When Al3Ga3P4Sb2 (Cm, No. 8) is calculated with PET-OMAD-S (machine-learned potential), the bulk modulus is 69 GPa. When Zn3Ga2GeO8 (Cm) is calculated with SevenNet-0 (machine-learned potential), the bulk modulus is 159 GPa. We ran DFT (PBEsol) on CSi6Sn (Pm, No. 6) and found that its bulk modulus is 99 GPa. When Ag2CuSn (Pmn21, No. 31) is calculated with MACE-MPA-0 (machine-learned potential), the bulk modulus is 74 GPa. When B4Co3Mn (Pm, No. 6) is calculated with SevenNet-0 (machine-learned potential), the bulk modulus is 294 GPa. We ran DFT (PBE) on In2PSb (Cm, No. 8) and found that its bulk modulus is 46 GPa. When Al4As3P (P-43m) is calculated with DFT (PBE), the bulk modulus is 71 GPa. We ran MACE-MPA-0 (machine-learned potential) on Lu2CoRu5B4 (Cmmm) and found that its bulk modulus is 207 GPa. When Li2PNO6 (R32) is calculated with MACE-MPA-0 (machine-learned potential), the bulk modulus is 28 GPa. We ran DFT (PBE) on AlN (F-43m) and found that its bulk modulus is 194 GPa. In experiments on AlN (P63mc), the bulk modulus is 201 GPa. When Ge3Si2Sn (Cmc21, No. 36) is calculated with PET-OMAD-S (machine-learned potential), the bulk modulus is 66 GPa. We ran PET-OMat-S (machine-learned potential) on CoAl3 (R-3m) and found that its bulk modulus is 103 GPa.